First-principles data

| formula | space group | case | method | remark | Zr-91 spin-dipolar hyperfine constant A_dip (A∥ = A_iso + 2A_dip) [MHz] |
|---|---|---|---|---|---|
| monoclinic ZrO2 | - | silicon incorporated on the zirconium sublattice, charge -1, spin 1/2, about C1 symmetry, nucleus: Zr with 7 O at 2.04 to 2.28 Å, 3.46 Å from the atom with the most spin | PBEsol on HSE06 geometries | the isotropic part lacks core polarization | -1.27 |
| monoclinic hafnium zirconium oxide (HfZrO4) | Pc, no. 7 | oxygen monovacancy complexed with nitrogen incorporated on the oxygen sublattice, polar orthorhombic phase, Hf and Zr in alternate (001) planes, charge 0, spin 1/2, on the O site with 1 Hf and 2 Zr at a mean 2.11 Å and the O site with 2 Hf and 2 Zr at a mean 2.19 Å, about C1 symmetry, nucleus: Zr with 5 O at 2.04 to 2.26 Å and 1 N at 2.07 Å, 3.93 Å from the atom with the most spin | r2SCAN on HSE06 geometries | the isotropic part lacks core polarization; in a test radical the isotropic part was over 25% off the all-electron value | -6.39 |